Simulation summary

Task: estimate the DFT-r2SCAN result for Zr₆Ta₂O₁₇ in Ima2.
Answer: density 7.20 g cm⁻³, signed distance to the hull of all other phases (positive above) 10 meV/atom and atomisation energy per atom 7.48 eV/atom

Task: estimate the r2SCAN+rVV10 result for In₄As₃Te in I4̄2m.
Answer: E_form -0.3 eV/atom

Task: estimate the r2SCAN+U result for Bi2CuO4 in P4/ncc.
Answer: density 8.57 g cm⁻³ and signed distance to the hull of all other phases (positive above) -29 meV/atom
Experimentally, it has a density of 8.5 g/cm³ (kusachiite).

Q: What does DFT-r2SCAN give for HfIrSn in F4̄3m?
A: The signed distance to the hull of all other phases (positive above) is -32 meV/atom and the N(EF) is 1.18 per eV per atom.

Task: estimate the DFT-PBEsol result for the (113) surface plane of MoBeSi in Fdd2.
Answer: surface energy per unit area 2.4 J/m²

Task: estimate the DFT-r2SCAN result for the (011) surface plane of BaW₆Br₃Cl₁₁ in P1.
Answer: surface energy per unit area 0.1 J/m²

Q: What does r2SCAN+U give for Ba₂PtTiO₆ in Fm3̄m?
A: The cell volume per atom is 13 Å³/atom.

Task: estimate the DFT-r2SCAN result for the (111) surface of MoSi2 in Fddd.
Answer: surface energy per unit area 2.0 J/m²

Q: What does DFT-r2SCAN give for Li2HfPt2Ag in P4/mmm?
A: The electrical resistivity of a square nanowire 8 nm wide at 300 K (r2SCAN) is 15.5 μΩ cm.

Task: estimate the r2SCAN+U result for Cs₂Rb₄Mn₂O₅ in P4₂/mnm.
Answer: density 4.25 g cm⁻³ and signed distance to the hull of all other phases (positive above) 28 meV/atom

Q: What does DFT-r2SCAN give for the (001) surface plane of Gd₂Fe₃Ni₇ in P2/m?
A: The surface energy per unit area is 1.9 J/m².

Task: estimate the DFT-r2SCAN result for HfTa₅C₅ in C2/m.
Answer: bulk modulus K 290 GPa

Task: estimate the Boltzmann equation in r2SCAN result for Cs₂PbSi in P4̄2c (temperature: 300).
Answer: directionally averaged lattice contribution to the thermal conductivity at 300 K (DFT, r2SCAN) 0.20 W m-1 K-1, 300 K lattice thermal conductivity (LTC) in the lowest-κ direction from r2SCAN Boltzmann transport calculations 0.20 W m-1 K-1, anisotropy factor κ_lat(max)/κ_lat(min) at T = 300 K from the BTE with the r2SCAN meta-GGA 1.09, average frequency-normalised phonon linewidth at 300 K (Boltzmann transport, r2SCAN) 5.43 % and relative coherence contribution to the lattice thermal conductivity at 300 K (BTE, r2SCAN) 48.38 %

Task: estimate the DFT-r2SCAN result for SrFeCuAs2 in Cccm.
Answer: cell volume per atom 20 Å³/atom

Task: estimate the Meep, on r2SCAN+U with the gap of HSE06 result for alpha-copper divanadate.
Answer: polarization extinction ratio (PER) of the wire grid at 365 nm 1.5 dB and transmission of the wire grid at 365 nm 94 %

Task: estimate the r2SCAN+U result for Cu₂Ta₄O₁₁ in C2/c (temperature: 300).
Answer: r²SCAN+U Boltzmann transport lattice thermal conductivity κ_lat along [001] at 300 K 2.63 W m-1 K-1

Q: What does r2SCAN+rVV10 give for Be₄TeS₃ in I4̄2m?
A: The theoretical minimum vertical gap between the valence and conduction bands is 2.80 eV.

Task: estimate the DFT-r2SCAN result for LiPdGa in P3m1.
Answer: magnetic moment per atom 0.0 Bohr magnetons per atom

Task: estimate the DFT-r2SCAN result for ScW₂C₃ in P6₃/mmc.
Answer: density 11.54 g cm⁻³, atomisation energy per atom 7.38 eV/atom and N(EF) 0.40 per eV per atom

Task: estimate the DFT-r2SCAN result for Li2Lu2Y4N7 in I4/mmm.
Answer: magnetic moment per atom 0.0 Bohr magnetons per atom

Q: What does the Boltzmann equation for a metal (on r2SCAN's electron-phonon coupling, with PBEsol's spin-orbit correction) give for NaPtIr₂O₆ in Cmmm (spin-orbit: if heavy)?
A: The phonon-limited electrical resistivity at 300 K (r2SCAN, including any spin-orbit correction) is 66.66 μΩ cm, the ρph(300 K) along the best-conducting direction (r2SCAN, SOC-corrected where applicable) is 32.06 μΩ cm, the ρ_max/ρ_min over directions (r2SCAN, SOC-corrected where applicable) is 8.91, the r2SCAN electron mean free path at 300 K, including any spin-orbit correction is 5.4 nm, the electron transport relaxation time τtr at 300 K (Drude model, r2SCAN, incl. any SOC correction) is 19.2 fs and the line resistivity at 8 nm linewidth and 300 K (square cross-section, r2SCAN with any spin-orbit coupling correction) is 49.8 μΩ cm.

Q: What does DFT-r2SCAN give for Ru₃IrHgSb₉Te₃ in R3?
A: The signed distance to the hull of all other phases (positive above) is 7 meV/atom.

Q: What does DFT-r2SCAN give for the (010) surface of Sm2Au9Al3 in C2/c?
A: The vacuum work function is 3.9 eV.

Task: estimate the DFT-r2SCAN result for the (111) surface plane of Mg₅In₂Ga in I4/mcm (remark: perhaps lowered by a distortion).
Answer: surface energy per unit area 0.6 J/m²